First-principles data

## Ge3Si [P-6m2, #187], +1% uniaxial strain along [0001]
PBEsol results
lowest q = 0 optical phonon frequency ν_opt (minus sign if imaginary): 49.88 cm⁻¹

## Co2NiCu [P-6m2, #187]
r2SCAN results
magnetic moment: 1.09 μB per atom